Simulation summary

formula & space group & system & theory & d$_{NN}$(Ar–Cu) at q = 0 [Å] \\
\hline
Cu$_2$O & Pn$\bar{3}$m & interstitial argon & r²SCAN & 2.48 \\